Calculated properties

Crystal	Symmetry	System	Method	ΔH<sub>f</sub> [eV/atom]	measured
triclinic FeGa<sub>3</sub>S<sub>6</sub>	P1	-	DFT (r2SCAN)	-0.7	-
LiScAl2O5	Cmcm	-	DFT (r2SCAN)	-3.2	-
Fe6InAlH2	Fm-3m	-	DFT (r2SCAN)	0.0	-
hexagonal RbScO<sub>2</sub>	P-6m2	-	hybrid DFT (HSE06)	-2.5	-
rhombohedral Ag<sub>2</sub>Ba<sub>2</sub>Se<sub>3</sub>	R-3m	-	r²SCAN+rVV10	-1.4	-
tetragonal RbMn<sub>2</sub>Cl<sub>6</sub>	I-4m2	-	r²SCAN+U	-1.6	-
rhombohedral Cs<sub>2</sub>LiV<sub>3</sub>F<sub>12</sub>	R-3m	-	r²SCAN+U	-3.2	-
cubic beryllium diboride (BeB<sub>2</sub>)	F-43m	-	r²SCAN+rVV10	0.0	BeB2 (phase not stated): formation enthalpy = -15.5 kcal/mol (298 K)
rhombohedral AgScS<sub>2</sub>	R3m	no spin	DFT (r2SCAN)	-1.4	-
triclinic BaBeGe<sub>2</sub>Te<sub>6</sub>	P1	-	HSEsol	-0.5	-
trigonal Li<sub>2</sub>Al<sub>3</sub>O<sub>5</sub>	P-3m1	-	DFT (r2SCAN)	-2.9	-
monoclinic Cs<sub>6</sub>GaBi<sub>3</sub>	P2<sub>1</sub>/m	-	r²SCAN+rVV10	-0.6	-
monoclinic CoMn<sub>2</sub>O<sub>5</sub>(OH)	P2<sub>1</sub>	-	r²SCAN+rVV10	-1.7	-
Zr3Pt3In2Te	Imm2	-	DFT (PBE)	-0.9	-
hexagonal LuPt<sub>3</sub>B<sub>2</sub>	P6/mmm	-	DFT (r2SCAN)	-0.6	-
triclinic RbInSn<sub>2</sub>Se<sub>6</sub>	P1	-	r²SCAN+rVV10	-0.7	-